Calculated properties

Task: estimate the HSE06 result for a phosphorus substitutional on oxygen (P_O) in B4 zinc monoxide (charge 0, spin 1/2, about C1 symmetry, nucleus: O with 4 Zn at 1.97 to 1.98 Å, 3.22 Å from the atom with the most spin).
Answer: net p spin on the atom (in its PAW sphere) 0.050 electrons

Task: estimate the HSE06 result for As on O's site in monoclinic HfO2 (P21/c) (charge +2, spin 1/2, on the O site with 3 Hf at a mean 2.08 Å, about C1 symmetry, nucleus: O with 3 Hf at 2.09 to 2.21 Å and 1 As at 2.25 Å, 2.25 Å from the atom with the most spin) (remark: this charge is never the stable one).
Answer: net p spin on the atom (in its PAW sphere) 0.043 electrons